Computed values

According to rSCAN, a neutral zirconium-on-cobalt antisite in Zr4Co4BiSb3 (P-43m) (24-atom cell, from the pure elements) (remark: doubtful: it includes the strain energy of another functional's geometry) has a formation energy of 5.20 eV.
At the DFT-PBE level, the neutral oxygen vacancy in ordered Mg0.5Zn0.5O (R-3m) (28-atom cell) shows a mean outward shift of the defect site's first shell of neighbours of -0.072 Å and a largest shift of a host atom of 0.256 Å.
According to DFT (r2SCAN), chlorine replacing nitrogen in Zr2CN (R-3m) (1 in 7) has a substitution energy of 3.01 eV.
At the MACE-MPA-0 (machine-learned potential) level, a (100)-oriented tetragonal Ba122 surface (I4/mmm) (5.9 Å film) shows a surface energy of 1.03 J/m2.
According to DFT-PBEsol, SnSi4C5 (P3m1) has a computed widest gap near the Fermi level of 0.740 eV and a computed gap between filled and empty levels of 0.740 eV.
According to optB88-vdW, a (0001)-oriented lutetium fluoride surface (P-3c1) (6.8 Å film) has an ionization potential of 9.19 eV.
According to DFT (r2SCAN), antimony replacing cadmium in cesium cadmium bromide (P6_3/mmc) (1 in 6) has a lattice constant a of 7.748 Å, a lattice constant c of 6.941 Å, a mean distance from the doped site to its 6 nearest neighbours of 2.997 Å and a change in volume per atom of 2.494 %.
At the r2SCAN+D3(BJ) level, tantalum replacing zirconium in Zr2TiSe6 (C2/m) (1 in 6) shows a density of states within about 0.4 eV of the Fermi level of 0.310 states/eV per atom.
According to r2SCAN+D3(BJ), a freestanding sheet of α-titanium trichloride (R-3) (2 layers) has a largest spin moment on one atom of 0.880 μB.
According to DFT-PBE, a (110)-oriented chalcopyrite beryllium silicon nitride surface (5.8 Å film) has an ionization potential of 6.24 eV.
According to DFT (LDA), the (010) surface of SiGe (Amm2) (5.9 Å film, hydrogen-capped) has an electron affinity of 3.49 eV.
According to DFT-PBEsol, a (100)-oriented ZrNiSi2 surface (Pmn2_1) (7.7 Å film) has a work function of 4.09 eV.
At the DFT-PBEsol level, HfZr2N3 (C2/m) shows a formation energy of -1.92 eV/atom.
According to PET-MAD-S 1.6+D3(BJ) (machine-learned potential), a (110)-oriented zinc-blende indium phosphide surface (8.2 Å film) has a surface energy of 0.85 J/m2. Experiment gives it a surface energy of 0.86 J/m² ((110) face, fracture surface energy).
At the DFT-PBEsol level, TlBiCl4 (Cmmm) shows a lattice constant a of 9.807 Å, a lattice constant b of 10.07 Å, a lattice constant c of 4.148 Å, a density of 4.500 g/cm³, a mean distance to the nearest neighbour of 2.758 Å and a mean distance from Bi to its 6 nearest neighbours of 2.727 Å.
According to DFT (LDA), a freestanding sheet of orthorhombic silver(II) fluoride (4 layers) has a cleavage energy of 0.68 J/m2.
At the DFT-PBE level, the (110) surface of MnCo2Pd (P4mm) (7.8 Å film) shows a density of states within about 0.2 eV of the Fermi level of 0.906 states/eV per atom, a spin polarisation near the Fermi level of -54.86 % and a largest spin moment on one atom of 3.988 μB.
According to DFT-PBE, the neutral germanium vacancy (site 2 of 2) in a sheet of GeAsSe (24-atom cell, from the pure elements) has a formation energy of 2.27 eV.
According to DFT (LDA), a (100)-oriented E-phase TiNiSi surface (12.3 Å film) has a density of states within about 0.2 eV of the Fermi level of 0.614 states/eV per atom.
According to DFT-PBE, nitrogen replacing carbon (site 1 of 4) in HfSi5C4Ge2 (Pmm2) (12.5% N) (remark: doubtful: the cells may differ in a second way, such as a distortion that only some of them made, so their differences needn't come from the stated change) has a lattice constant a of 3.408 Å, a lattice constant b of 3.320 Å, a lattice constant c of 15.21 Å, a mean distance from the doped site to its 4 nearest neighbours of 1.972 Å and a change in volume per atom of -0.699 %.
At the DFT-PBEsol level, Li4Zn2SiGeO8 (Pm) shows a highest zone-centre vibration of the computed cell of 878.1 cm⁻¹.
At the optB88-vdW level, Co3Si (P6_3/mmc) shows a density of states within about 0.2 eV of the Fermi level of 1.053 states/eV per atom.
According to DFT-PBEsol, TiVSi4 (Amm2) has a formation energy of -0.52 eV/atom.
At the DFT-PBE level, rhodium dioxide (P4_2/mnm) shows a density of states within about 0.4 eV of the Fermi level of 0.565 states/eV per atom.